DFT (r2SCAN) run on Ni3Ga2Al2 (space group R-3m) finished: colour CIELAB (L*) = 72, colour CIELAB (a*) = 6, colour CIELAB (b*) = 5, colour CIELAB (C*) = 8
DFT (r2SCAN) run on Ti3FeRh4 (space group C2/m) finished: states at the Fermi level = 0.63 per eV per atom
hybrid DFT (HSE06) run on BaCa5Te6 (space group C2/m) finished: calculated least direct gap = 2.97 eV, calculated band gap with spin-orbit coupling = 1.96 eV, calculated least direct gap with spin-orbit coupling = 2.80 eV
r2SCAN+rVV10 run on MnCr2Se6 (space group C2/m) finished: states at the Fermi level per eV per atom of its element (Mn 3d) = 0.11, states at the Fermi level per eV per atom of its element (Cr 3d) = 0.43, states at the Fermi level per eV per atom of its element (Se 4p) = 0.39
DFT (r2SCAN) run on Ag2HgNpO6 (space group P-1) finished: net magnetic moment = 0.00 μB/atom
DFT (r2SCAN) run on Sc2Ru3Sn5 (space group I-43m) finished: mean Bader basin volume (Sc) = 12.2 Å³, mean Bader basin volume (Ru) = 21.1 Å³, mean Bader basin volume (Sn) = 23.0 Å³
DFT (r2SCAN) run on Ti5Cu (space group P-62m) finished: nearest neighbours (Ti–Ti) = 2.70 Å, nearest neighbours (Ti–Cu) = 2.79 Å
DFT (r2SCAN) run on ZrTi2Ni9 (space group R3m) finished: interband ε2 (0.5 eV) = 14, interband ε2 (0.75 eV) = 32, interband ε2 (1 eV) = 38, interband ε2 (1.25 eV) = 41, interband ε2 (1.5 eV) = 45, interband ε2 (2 eV) = 42
hybrid DFT (HSE06) run on manganese metastannate (space group Pnma) finished: calculated band gap = 2.48 eV
r2SCAN+rVV10 run on BiIn4SnS8 (space group R3m) finished: wavelength (dip in reflectance) = 530 nm, reflectance (dip in reflectance) = 24 %
DFT (r2SCAN) run on Sc5Rh2Ga5 (space group Immm) (remark: metallic, and in good metals electrons carry most of the heat) finished: bulk over shear modulus = 1.78, longitudinal sound speed = 5.56 km/s, transverse sound speed = 3.15 km/s, mean sound speed = 3.50 km/s, Debye temperature = 398 K, minimum lattice thermal conductivity = 0.96 W/(m K)
DFT (r2SCAN) run on Rh2PtGa2 (space group P-3m1) finished: absorption of a small sphere in water (400 to 700 nm) = 18 μm²/μm³, absorption of a small sphere in water (700 to 1350 nm) = 6.6 μm²/μm³
r2SCAN+rVV10 run on Cd2PAt (space group I-42d) finished: nearest neighbours (Cd–P) = 2.47 Å, nearest neighbours (Cd–At) = 3.15 Å
DFT (r2SCAN) run on pyrochlore KOs2O6 finished: wavelength (dip in reflectance) = 520 nm, reflectance (dip in reflectance) = 13 %
r2SCAN+rVV10 run on Na2In3GaBr6 (space group C2/m) finished: volume = 30.9 Å³/atom
DFT (r2SCAN) run on LaZnGa4 (space group Cmcm) finished: permittivity at 633 nm (ε1) = -14, permittivity at 633 nm (ε2) = 25